## Rb₂LiY₄CuTa₈O₂₈ in C2, No. 5
HSE06 results
calculated smallest direct band-gap energy E_g,dir: 3.26 eV
bandgap calculated with spin–orbit coupling (SOC): 3.21 eV
D_calc: 6.69 g cm⁻³
E_compound − E_competing phases: 53 meV per atom

## GdHf₃Ti₈O₂₃F in P1, No. 1
r²SCANh results
calculated smallest direct band-gap energy E_g,dir: 4.61 eV
D_calc: 5.79 g cm⁻³
E_compound − E_competing phases: 36 meV per atom

## Ag3VTe4 in P-43m
HSE06 results
calculated smallest direct band-gap energy E_g,dir: 1.35 eV
bandgap calculated with spin–orbit coupling (SOC): 1.09 eV

## La₃Si₆N₁₁ in P4bm, No. 100
HSE06 results
calculated smallest direct band-gap energy E_g,dir: 4.28 eV

## ordered W₀.₇₅Mo₀.₂₅Se₂ in P-6m2, No. 187
HSE06+D3 results
calculated smallest direct band-gap energy E_g,dir: 1.81 eV
bandgap calculated with spin–orbit coupling (SOC): 1.08 eV
D_calc: 9.36 g cm⁻³
E_compound − E_competing phases: 2 meV per atom

## calcium silicon nitride in P2₁2₁2₁, No. 19
HSEsol results
calculated smallest direct band-gap energy E_g,dir: 4.61 eV
D_calc: 3.31 g cm⁻³
E_compound − E_competing phases: -70 meV per atom
experiment: CaSiN2 (orthorhombic, Pbca): optical gap 4.16 eV (powder, diffuse reflection spectrum)

## LiSiBO₄ in I-4, No. 82
HSE06 results
calculated smallest direct band-gap energy E_g,dir: 9.10 eV

## Ti₂ON₂ in P1, No. 1
HSE06 results
calculated smallest direct band-gap energy E_g,dir: 2.10 eV